Computed values

RPBE gives Fe<sub>2</sub>ScIn<sub>3</sub>S<sub>8</sub> (No. 166) ((0001) biaxial strain, ε = +1.5%) a density of states within about 0.4 eV of the Fermi energy of 0.374 states/eV per atom, a near-E<sub>F</sub> spin polarization of -98.95 % and a largest on-site spin moment of 3.213 μ_B.
PBE gives MnFePdNi<sub>9</sub> (No. 99) a density of states within about 0.4 eV of the Fermi energy of 1.108 states/eV per atom, a near-E<sub>F</sub> spin polarization of -42.79 % and a largest on-site spin moment of 3.237 μ_B.
optB88-vdW gives Hf<sub>8</sub>C<sub>3</sub>N<sub>3</sub> (No. 12) ((001) biaxial strain, ε = +2%) a density of states within about 0.4 eV of the Fermi energy of 0.430 states/eV per atom.
PBE gives W<sub>2</sub>NbMoGe<sub>2</sub>Si<sub>6</sub> (No. 6) ((001) biaxial strain, ε = -2%) a density of states within about 0.4 eV of the Fermi energy of 0.232 states/eV per atom.